DFT results

Crystal  Symmetry  Case  Functional  Result
ordered V3Te0.5Se0.5  P3, #143  at a pressure of 3 GPa  vdW-DF3-opt2  DOS within ~0.4 eV of EF 0.643 states/eV per atom
In3Bi6SbAs2  C2/m, #12  -  DFT-HSE06  DOS within ~0.4 eV of EF 0.502 states/eV per atom
ScRhCoSi2  C2, #5  under uniaxial strain of +1% in the [100] direction, other dimensions fixed  DFT-r2SCAN  DOS within ~0.4 eV of EF 0.475 states/eV per atom; E(ε) − E(0) 1.408 meV per atom; tension-positive uniaxial stress 3.136 GPa
Y5Ti3N8  R-3m, #166  -0.8% uniaxial deformation along [1-100]  DFT (LDA)  DOS within ~0.4 eV of EF 0.276 states/eV per atom
Ti8Co3Ag  P4/mmm, #123  -  DFT-r2SCAN  DOS within ~0.4 eV of EF 0.740 states/eV per atom; spin polarisation of the electronic states near the Fermi level 4.77 %; highest spin moment of any atom 1.233 μ_B
HfZr2VN4  Cm, #8  -1.5% uniaxial deformation along [100]  DFT-r2SCAN  DOS within ~0.4 eV of EF 0.266 states/eV per atom; highest spin moment of any atom 1.830 μ_B; E(ε) − E(0) 3.214 meV per atom; tension-positive uniaxial stress -6.013 GPa
TiMo2Co  Imm2  spins parallel  DFT-PBEsol  DOS within ~0.4 eV of EF 1.026 states/eV per atom; spin polarisation of the electronic states near the Fermi level -6.35 %; highest spin moment of any atom 1.029 μ_B
Y6Cu6InGe2  C2/m, #12  -  DFT-HSE06  DOS within ~0.4 eV of EF 0.471 states/eV per atom